Computed values

Within r2SCAN, La₈N₁₄OSi₅ (No. 2) is found to have a number of electrons in occupied 2p states per O atom of 4.9, an occupied O 2p band center relative to the valence band maximum of -3.87 eV, a number of electrons in occupied 2p states per N atom of 4.2 and an occupied N 2p band center relative to the valence band maximum of -2.17 eV.
PdTiZn (No. 107) was studied in r2SCAN, where its logarithmic derivative of the magnetic moment with respect to volume equals 2.30 and its bulk modulus (K) equals 147 GPa.
CrN₅Sr₆ (No. 193) was studied in r2SCAN, where its magnetization M equals 0.00 μ_B/atom.
Al₃Ge₂NiY₃ (No. 189) was studied in r2SCAN, where its number of electrons in occupied 4d states per Y atom equals 2.2, its yttrium 4d band centre (filled states only, Fermi level at zero) equals -2.65 eV, its number of electrons in occupied 3d states per Ni atom equals 8.9, its nickel 3d band centre (filled states only, Fermi level at zero) equals -2.35 eV, its number of electrons in occupied 3p states per Al atom equals 2.2 and its aluminum 3p band centre (filled states only, Fermi level at zero) equals -3.47 eV.